Q: What does r2SCAN give for ordered Sn0.5Ge0.5(10-1) (space group C2/m, No. 12)?
A: The workfunction is 4.61 eV.

Q: What does r2SCAN give for the (011) surface of Pd2CoSi (space group Pnma)?
A: The workfunction is 4.85 eV.

Q: What does r2SCAN give for Zr4TaWTc4C5(010) (space group Pmmn, No. 59)?
A: The workfunction is 4.10 eV.

Task: estimate the r2SCAN result for Y12Fe2Ru3Pb(110) (space group Immm, No. 71).
Answer: workfunction 3.22 eV